Computed values

Mg3CdPd6Si2 in R3m
functional: r²SCAN
D_calc: 7.579 g/cm^3
average nearest-neighbor distance ⟨d_NN⟩: 2.563 angstrom
a: 5.446 angstrom
length of lattice vector c: 22.52 angstrom
mean nearest-neighbour (NN) distance of magnesium for a coordination number of 16: 3.066 angstrom
mean nearest-neighbour (NN) distance of cadmium for a coordination number of 16: 3.069 angstrom

La2CuAsS5 in Ima2, No. 46
functional: HISS
calculated lowest direct bandgap: 2.997 eV
hole effective mass (harmonic mean over directions): 1.166 mₑ